formula & space group & case & method & calculated gap between filled and empty levels [eV] & net spin moment of the cell [μB] & largest spin moment on one atom [μB] \\
\hline
M-type lutetium orthotantalate & No. 15 & tellurium substitutional on tantalum, substituted fraction x = 1/4 & DD-RSH-CAM & 2.523 & 1 & 0.228 \\
ordered InP$_{0.625}$As$_{0.375}$ & No. 8 & iron substitutional on indium (site 5 of 6), substituted fraction x = 1/16 & HSE & 0.000 & 3 & 3.345 \\